First-principles data

formula, case, theory, remark, result
gas-phase reaction Fe(CO)4(PF3) → Fe(CO)3(PF3) + CO, -, PBE0-D3(BJ), this method missed its lab check, "DH_298 (bond dissociation enthalpy) 160.3 kJ mol⁻¹; ΔrS(298 K, 1 bar) 175 J/(mol K)"
gas-phase reaction TaHCl4 → TaCl4 + H, -, ωB97M-V//PBE0-D3(BJ), not checked against measurements, DH_298 (bond dissociation enthalpy) 237.1 kJ mol⁻¹; Gibbs free energy of reaction at 298 K and 1 bar 203 kJ mol⁻¹; Gibbs free energy of reaction at 500 K and 1 bar 179 kJ mol⁻¹; Gibbs free energy of reaction at 700 K and 1 bar 156 kJ mol⁻¹
gas-phase reaction CuCp(NCMe) → CuCp + MeCN, NCMe: acetonitrile, ωB97M-V//PBE0-D3(BJ), "this method missed its lab check; unsure, as CCSD(T) disagrees", DH_298 (bond dissociation enthalpy) 133.9 kJ mol⁻¹; Gibbs free energy of reaction at 298 K and 1 bar 91 kJ mol⁻¹; Gibbs free energy of reaction at 500 K and 1 bar 59 kJ mol⁻¹; Gibbs free energy of reaction at 700 K and 1 bar 27 kJ mol⁻¹
the gas-phase reaction Si(NMe2)3(OH) → Si(NMe2)2(OH) + NMe2, -, CCSD(T)//PBE0-D3(BJ), not checked against measurements, DH_298 (bond dissociation enthalpy) 420.2 kJ mol⁻¹
gas-phase reaction NiF → Ni + F, -, ωB97M(2)//PBE0-D3(BJ), a ground state's spin is unsure; the program warned about an electronic state, DH_298 (bond dissociation enthalpy) 447.6 kJ mol⁻¹
gas-phase reaction Ge(nacnac)2 → Ge(nacnac) + nacnac, "nacnac: N,N'-dimethyl-2,4-pentanediiminato", r2SCAN-D4//PBE0-D3(BJ), not checked against measurements; a ground state's spin is unsure, DH_298 (bond dissociation enthalpy) 126.4 kJ mol⁻¹
gas-phase reaction Ga(iPr-fmd) → Ga + iPr-fmd, "iPr-fmd: N,N'-diisopropylformamidinato", r2SCAN-D4//PBE0-D3(BJ), not checked against measurements, DH_298 (bond dissociation enthalpy) 341.2 kJ mol⁻¹
gas-phase reaction ZnMe(NCO) → ZnMe + NCO, -, ωB97M-V//PBE0-D3(BJ), not checked against measurements, DH_298 (bond dissociation enthalpy) 445.1 kJ mol⁻¹; Gibbs free energy of reaction at 298 K and 1 bar 402 kJ mol⁻¹; Gibbs free energy of reaction at 500 K and 1 bar 370 kJ mol⁻¹; Gibbs free energy of reaction at 700 K and 1 bar 338 kJ mol⁻¹
gas-phase reaction SnMe(NH2)3 → SnMe(NH2)2 + NH2, -, ωB97M-V//PBE0-D3(BJ), not checked against measurements, DH_298 (bond dissociation enthalpy) 312.2 kJ mol⁻¹; Gibbs free energy of reaction at 298 K and 1 bar 262 kJ mol⁻¹; Gibbs free energy of reaction at 500 K and 1 bar 228 kJ mol⁻¹; Gibbs free energy of reaction at 700 K and 1 bar 195 kJ mol⁻¹
gas-phase reaction GaCl2(NHiPr) → GaCl2 + NHiPr, -, PBE0-D3(BJ), not checked against measurements, "DH_298 (bond dissociation enthalpy) 324.5 kJ mol⁻¹; ΔrS(298 K, 1 bar) 190 J/(mol K)"
gas-phase reaction HfCl3(OtBu) → HfCl2(OtBu) + Cl, -, PBE0-D3(BJ), not checked against measurements, "DH_298 (bond dissociation enthalpy) 507.4 kJ mol⁻¹; ΔrS(298 K, 1 bar) 148 J/(mol K)"
gas-phase reaction TaOF3 → TaOF2 + F, -, CCSD(T)//PBE0-D3(BJ), -, DH_298 (bond dissociation enthalpy) 629.4 kJ mol⁻¹
gas-phase reaction Hf(NMe2)(OiPr)3 → Hf(NMe2)(OiPr)2 + OiPr, -, ωB97M(2)//PBE0-D3(BJ), not checked against measurements, DH_298 (bond dissociation enthalpy) 500.6 kJ mol⁻¹
gas-phase reaction SnMe3(acac) → SnMe3 + acac, acac: acetylacetonato, CCSD(T)//PBE0-D3(BJ), not checked against measurements, DH_298 (bond dissociation enthalpy) 318.6 kJ mol⁻¹
gas-phase reaction SiH2(NEt2)2 → SiH(NEt2)2 + H, -, PBE0-D3(BJ), -, "DH_298 (bond dissociation enthalpy) 366.6 kJ mol⁻¹; ΔrS(298 K, 1 bar) 116 J/(mol K)"
gas-phase reaction SnH3Cl → SnH3 + Cl, -, r2SCAN-D4//PBE0-D3(BJ), -, DH_298 (bond dissociation enthalpy) 383.3 kJ mol⁻¹
gas-phase reaction WI6 → WI5 + I, -, PBE0-D3(BJ), -, "DH_298 (bond dissociation enthalpy) 62.4 kJ mol⁻¹; ΔrS(298 K, 1 bar) 157 J/(mol K)"
gas-phase reaction WI2 → WI + I, -, CCSD(T)//PBE0-D3(BJ), -, DH_298 (bond dissociation enthalpy) 306.7 kJ mol⁻¹
gas-phase reaction GaCl2(OSiH3) → GaCl(OSiH3) + Cl, -, CCSD(T)//PBE0-D3(BJ), not checked against measurements, DH_298 (bond dissociation enthalpy) 408.8 kJ mol⁻¹
gas-phase reaction Ni(MeCp)(allyl) → Ni(MeCp) + allyl, -, ωB97M-V//PBE0-D3(BJ), "not checked against measurements; unsure, as CCSD(T) disagrees", DH_298 (bond dissociation enthalpy) 288.9 kJ mol⁻¹; Gibbs free energy of reaction at 298 K and 1 bar 230 kJ mol⁻¹; Gibbs free energy of reaction at 500 K and 1 bar 190 kJ mol⁻¹; Gibbs free energy of reaction at 700 K and 1 bar 150 kJ mol⁻¹
the gas-phase reaction Fe(nacnac)3 → Fe(nacnac)2 + nacnac, "nacnac: N,N'-dimethyl-2,4-pentanediiminato", r2SCAN-D4//PBE0-D3(BJ), not checked against measurements; the functionals disagree widely; a ground state's spin is unsure, DH_298 (bond dissociation enthalpy) 174.7 kJ mol⁻¹
gas-phase reaction OsO → Os + O, -, ωB97M(2)//PBE0-D3(BJ), not checked against measurements; spin-orbit coupling is treated only roughly; a ground state's spin is unsure, DH_298 (bond dissociation enthalpy) 499.5 kJ mol⁻¹
gas-phase reaction TaF4(OtBu) → TaF4 + OtBu, -, PBE0-D3(BJ), not checked against measurements, "DH_298 (bond dissociation enthalpy) 441.5 kJ mol⁻¹; ΔrS(298 K, 1 bar) 181 J/(mol K)"
gas-phase reaction NiCl2(PMe3)2 → NiCl2(PMe3) + PMe3, -, ωB97M-V//PBE0-D3(BJ), "this method missed its lab check; unsure, as CCSD(T) disagrees; a ground state's spin is unsure", DH_298 (bond dissociation enthalpy) 127.9 kJ mol⁻¹; Gibbs free energy of reaction at 298 K and 1 bar 64 kJ mol⁻¹; Gibbs free energy of reaction at 500 K and 1 bar 21 kJ mol⁻¹; Gibbs free energy of reaction at 700 K and 1 bar -21 kJ mol⁻¹
the gas-phase reaction ZrBr(NMe2)3 → ZrBr(NMe2)2 + NMe2, -, ωB97M-V//PBE0-D3(BJ), not checked against measurements, DH_298 (bond dissociation enthalpy) 378.3 kJ mol⁻¹; Gibbs free energy of reaction at 298 K and 1 bar 319 kJ mol⁻¹; Gibbs free energy of reaction at 500 K and 1 bar 278 kJ mol⁻¹; Gibbs free energy of reaction at 700 K and 1 bar 237 kJ mol⁻¹
gas-phase reaction AlMe(OH)2 → Al(OH)2 + Me, -, ωB97M-V//PBE0-D3(BJ), not checked against measurements, DH_298 (bond dissociation enthalpy) 362.7 kJ mol⁻¹; Gibbs free energy of reaction at 298 K and 1 bar 320 kJ mol⁻¹; Gibbs free energy of reaction at 500 K and 1 bar 290 kJ mol⁻¹; Gibbs free energy of reaction at 700 K and 1 bar 260 kJ mol⁻¹
gas-phase reaction AsH2(hmds) → AsH2 + hmds, hmds: bis(trimethylsilyl)amido, CCSD(T)//PBE0-D3(BJ), not checked against measurements, DH_298 (bond dissociation enthalpy) 290.1 kJ mol⁻¹
gas-phase reaction HfI → Hf + I, -, ωB97M(2)//PBE0-D3(BJ), not checked against measurements; spin-orbit coupling is treated only roughly, DH_298 (bond dissociation enthalpy) 309.6 kJ mol⁻¹
gas-phase reaction AlCl2(NEt2) → AlCl2 + NEt2, -, ωB97M(2)//PBE0-D3(BJ), not checked against measurements, DH_298 (bond dissociation enthalpy) 389.8 kJ mol⁻¹
gas-phase reaction SiH2F2 → SiHF2 + H, -, CCSD(T)//PBE0-D3(BJ), -, DH_298 (bond dissociation enthalpy) 405.6 kJ mol⁻¹
gas-phase reaction CH3Cl → CH2Cl + H, -, PBE0-D3(BJ), -, "DH_298 (bond dissociation enthalpy) 399.3 kJ mol⁻¹; ΔrS(298 K, 1 bar) 127 J/(mol K)"
gas-phase reaction MoF4Cl → MoF4 + Cl, -, r2SCAN-D4//PBE0-D3(BJ), -, DH_298 (bond dissociation enthalpy) 296.5 kJ mol⁻¹